Computed values

* NaLi2Np3Se6 [C2/m]: r2SCAN net magnetic moment μ 0.3 μB per atom
* Rb2CaMnF6 [Fm-3m]: r2SCAN+U net magnetic moment μ 0.5 μB per atom
* Mn2NbGa [P4/mmm]: r2SCAN net magnetic moment μ 0.0 μB per atom
* Sr2LaZn2 [P4/mbm, #127]: r2SCAN net magnetic moment μ 0.0 μB per atom
* Li2AgCrCl6 [R3, #146]: r2SCAN+U net magnetic moment μ 0.3 μB per atom
* CoS [P63/m]: r2SCAN net magnetic moment μ 0.0 μB per atom
* PbGa2UI8 [P2/m]: r2SCAN+U net magnetic moment μ 0.0 μB per atom
* CoPdCl4 [C2/c, #15]: r2SCAN+U+rVV10 net magnetic moment μ 0.0 μB per atom
* ScCr6Si6 [P6/mmm, #191]: r2SCAN net magnetic moment μ 0.0 μB per atom
* Ag3PuI2Cl6 [C2/m, #12]: r2SCAN+U net magnetic moment μ 0.3 μB per atom
* CsCoAcF6 [Imma, #74]: r2SCAN+U net magnetic moment μ 0.0 μB per atom
* MnPa2Se6 [P21/c]: r2SCAN net magnetic moment μ 0.6 μB per atom